{"compound": "wurtz-stannite Cu2MnSiSe4", "method": "r²SCAN+rVV10", "formation enthalpy [eV/atom]": -0.50}
{"compound": "Sc5Te3", "space_group": "P63/mcm", "method": "r2SCAN", "atomic volume [Å³/atom]": 22.7}
{"compound": "Ta2Nb2Ru", "space_group": "I4/mmm", "method": "r2SCAN", "formation enthalpy [eV/atom]": -0.25}
{"compound": "BiSbS3", "space_group": "Pnma, No. 62", "method": "r²SCAN+rVV10", "elastic shear modulus [GPa]": 19, "elastic modulus (E) [GPa]": 49}
{"compound": "(01-18)-oriented LuCuO2 surface", "space_group": "R-3m, No. 166", "method": "r2SCAN", "remark": "on (01−18), next to Cu and O", "dissociation barrier of adsorbed H2 (r2SCAN) [eV]": 0.06, "TS energy for H2 bond scission calculated with the r2SCAN meta-GGA [eV]": -0.42, "r2SCAN final-state (FS) energy of H2 split into neighbouring adsorbates [eV]": -1.44}
{"compound": "(111)-oriented BaMoSiO6 surface", "space_group": "Fddd, No. 70", "method": "r2SCAN", "valence band maximum below the vacuum level [eV]": 6.44}
{"compound": "BiIn7Se20", "space_group": "Cm, No. 8", "method": "HSE06", "calculated bandgap energy [eV]": 1.49}
{"compound": "Ta6Mo5Fe", "space_group": "Immm, No. 71", "method": "r2SCAN", "formation enthalpy [eV/atom]": -0.16}